First-principles data

(111)-oriented La2CoGa6 surface (space group Fm-3m, #225), top layer 3 Ga, then La by DFT-r2SCAN → out-of-plane displacement of outer gallium atoms (positive away from the slab centre) -0.13 Å
Ba3Ti2O7 (space group I4/mmm), (100) surface, ending in Ba3Ti2O7 over Ba3Ti2O7 by DFT-r2SCAN → filled surface-state position with respect to the VB maximum 1.05 eV, scalar surface stress ½ Tr f (positive if tensile) 2.0 N/m
(101)-oriented SrMgAu2Ga surface (space group I-4m2, #119), top layer a half layer of Sr, then Mg by DFT-r2SCAN → WF 2.9 eV
Ba2LaBiO6 (space group C2/m, #12) by DFT-r2SCAN → enthalpy of formation -2.6 eV per atom
(10-1)-oriented TiVO4 surface (space group P21/c, #14), top layer 2 O, then TiV by r2SCAN+U → magnetization integrated within the sphere around each topmost V atom 0.68 μ_B
CdZnTe2 (space group P3m1, #156), Cd interstitial (Cd_i), optimal growth conditions for forming the defect by r2SCAN+rVV10 with HSE06 band edges (remark: further charges may be stable) → formation energy (charge +2, Fermi level at VBM) -0.01 eV, formation energy (charge +1, Fermi level at VBM) 0.81 eV, formation energy (charge 0, Fermi level at VBM) 1.92 eV
Bi1.3La0.7Sn2O7 (space group Fd-3m, #227), random solid solution by DFT-r2SCAN (remark: The cell didn't keep the structure that is given, since the atoms of one kind of site moved 0.31 Å together, so its values are those of a distorted form) → enthalpy of formation -2.0 eV per atom
WSe2 (space group P63mc, #186) by r2SCAN+rVV10 → layer exfoliation energy 21.5 meV/Å², exfoliation energy per atom 68 meV per atom, exfoliation energy for a more favorable stacking order 22.8 meV/Å², depth of the monolayer valence band maximum below the vacuum level 5.35 eV